When an In atom (neighbours O at 2.12, 2.13, 2.19, 2.22 and 2.26 Å; nearest metal Ga at 2.98 Å; 2.14 Å from the defect) at an O vacancy (charge +1; the missing O was bonded to 3 In; nearest metals In at 2.1 Å, In at 2.1 Å, In at 2.1 Å, Ga at 3.5 Å and In at 3.8 Å) in amorphous multicomponent oxide with In, Ga and Zn cations in a mole ratio of 3:1:1 is calculated with r²SCAN (remark: not checked against measurements; a learned potential made the glass; this method's Ga and In couplings were 30 to 70% too small in two measured radicals; the isotropic part lacks core polarization; this form is never the stable one in HSE06), the isotropic ¹¹⁵In hyperfine coupling is 744 MHz, the principal ¹¹⁵In hyperfine value (smallest in size) is 714 MHz, the principal ¹¹⁵In hyperfine value (middle in size) is 717 MHz and the principal ¹¹⁵In hyperfine value (largest in size) is 802 MHz.

When (2,4-dimethylpentadienyl)(ethylcyclopentadienyl)ruthenium adsorbed on Cu$_2$O(100) with a bridging OH density of 5.6 nm⁻², as a model of the native oxide on Cu (simulation cell cross-section 1.43 nm²) is calculated with r2SCAN+rVV10 (remark: not checked against measurements; crowded by its periodic images), the molecular adsorption energy (negative if bound) is -1.18 eV.

We ran r2SCAN+rVV10 on one Mn atom on free-standing pristine monolayer 1T-ZrS2 (at the transition state for passing through) and found that its deformation energy of the sheet is 3.16 eV.

When a lone Pb atom on free-standing graphene with a divacancy edge-decorated by one H per rim atom (4 rim atoms) (adsorbed state, 74-atom supercell of the sheet) is calculated with r2SCAN+rVV10, the work function (on the atom's side) is 3.78 eV.